First-principles data

compound & space group & functional & states at the Fermi level [per eV per atom] \\
\hline
monoclinic Sc$_{2}$Nb$_{2}$C$_{3}$ & C2/m & DFT (r2SCAN) & 0.33 \\
hexagonal Ti$_{4}$InAlN$_{2}$ & P$\bar{6}$m2 & DFT (r2SCAN) & 0.48 \\